Computed values

Task: estimate the DFT (r2SCAN) result for orthorhombic Ag2 O4 Sc1 Y1 [Pnnm, orthorhombic].
Answer: computed band gap 2.73 eV

Task: estimate the DD-RSH-CAM with spin-orbit coupling result for monoclinic Mg3 Mo1 N4 [C2, monoclinic].
Answer: computed band gap 2.67 eV

Task: estimate the hybrid DFT (HSE06) result for Be2B6O11 [P-1].
Answer: computed band gap 9.35 eV

Q: What does DFT (r2SCAN) give for tetragonal H3 Mg1 Ni2 [I4/mmm, tetragonal]?
A: The computed band gap is 0.00 eV.

Q: What does hybrid DFT (HSE06) give for rhombohedral B1 Be4 C2 N1 [R-3m, rhombohedral]?
A: The computed band gap is 0.42 eV.

Task: estimate the GW (G0W0 from r2SCAN) result for orthorhombic S6 Sc1 Tm3 [F222, orthorhombic] (remark: 4f levels left out).
Answer: computed band gap 3.13 eV

Q: What does DFT (r2SCAN) give for rhombohedral Au1 O2 Rh1 [R-3m, rhombohedral]?
A: The computed band gap is 0.69 eV.

Q: What does hybrid DFT (HSE06) give for rhombohedral B2 Mg1 N2 [R-3m, rhombohedral]?
A: The computed band gap is 3.03 eV.

Q: What does hybrid DFT (HSE06) give for orthorhombic O6 Tc1 Te2 [Pmmn, orthorhombic]?
A: The computed band gap is 2.03 eV.

Q: What does DFT (r2SCAN) give for orthorhombic Bi1 Cs1 Pb1 [P212121, orthorhombic]?
A: The computed band gap is 1.17 eV.

Q: What does DFT (r2SCAN) give for rhombohedral Al3 Cu2 Ni8 Ta2 Zn5 [R3m, rhombohedral]?
A: The computed band gap is 0.00 eV.

Q: What does DFT (r2SCAN) give for orthorhombic O6 Sc2 Si1 Sr1 [Pnma, orthorhombic]?
A: The computed band gap is 4.46 eV.

Task: estimate the hybrid DFT (HSE06) result for LiTcO4 [Cmcm].
Answer: computed band gap 4.47 eV

Q: What does hybrid DFT (HSE06) give for orthorhombic Mg3V2O8 (magnesium orthovanadate) [Cmce, orthorhombic]?
A: The computed band gap is 4.96 eV.
When it is measured, the optical gap is 3.85 eV (fundamental absorption boundary, optical absorption).

Q: What does DFT (r2SCAN) give for orthorhombic Mo1 O1 Ta1 [Pmn21, orthorhombic]?
A: The computed band gap is 0.00 eV.

Task: estimate the DD-RSH-CAM result for monoclinic P2O5 (diphosphorus pentoxide) [C2, monoclinic].
Answer: computed band gap 10.08 eV
When P2O5 (amorphous) is measured, the optical gap is 8.6 eV (UV absorption edge).

Task: estimate the DD-RSH-CAM result for tetragonal S (sulfur) [P4/n, tetragonal].
Answer: computed band gap 4.33 eV
When S (orthorhombic, Fddd) is measured, the band gap is 2.6 eV.

Task: estimate the DFT (r2SCAN) result for hexagonal VO (vanadium monoxide) [P63/mmc, hexagonal].
Answer: computed band gap 1.64 eV

Q: What does DFT (r2SCAN) give for SrAuSnF7 [Cmme]?
A: The computed band gap is 2.39 eV.

Task: estimate the hybrid DFT (HSE06) result for cubic K2SiH6 [Fm-3m].
Answer: computed band gap 3.11 eV

Task: estimate the hybrid DFT (HSE06) result for monoclinic O11 Y2 Zr4 [Cm, monoclinic].
Answer: computed band gap 5.62 eV

Task: estimate the r2SCAN+U result for rhombohedral Cr1 Fe2 Ga1 O6 [R3, rhombohedral].
Answer: computed band gap 2.19 eV

Q: What does hybrid DFT (HSE06) give for cubic Ba2 O6 Sr1 W1 [Fm-3m, cubic]?
A: The computed band gap is 4.24 eV.

Task: estimate the an optimally tuned hybrid with spin-orbit coupling result for trigonal K2 Li1 O9 Sb3 [P-3, trigonal].
Answer: computed band gap 5.36 eV